Formula & Case & Method & In-N bond distance (bond to the leaving group) [Å] & Imaginary-mode frequency ν_i (magnitude) [1/cm] & Bond-forming In–O distance [Å] & Angle of the bond being formed to the leaving-group bond [degrees] \\
\hline
first transition state in the aqueous cleavage of the In-N bond of InF2(H2O)-NHIn(OH)2(H2O) (a cluster model of InN) by H2O2 (keeping its O-O bond) & 3 further explicit waters, etchant at 1 mol/L, a path on which the metal first binds the new group; at this point: In-O forms & B3LYP-D4/C-PCM & 2.163 & 78 & 3.199 & 83 \\